Computed values

crystal  case  theory  remark  Cl 2p3/2 binding energy (referenced to the vacuum level of the adsorbate-free surface, calibrated to one measured line) [eV]
α-cristobalite SiO2(101) with 4.9 single silanols per nm²  Cl atom (in Cl3HOTa; bonded to Ta; Cl-Ta 2.38 Å; one of 2 alike) of the adsorbed product of the step O-TaCl4* + H2O → O-TaCl3(OH)* + HCl (earlier: TaCl5 binds at O-H and loses Cl as HCl), coverage 0.61 per nm²  PBEsol ΔSCF on r2SCAN+rVV10 geometries  its lab check passed, but had no case like this; the product may have lower forms  204.76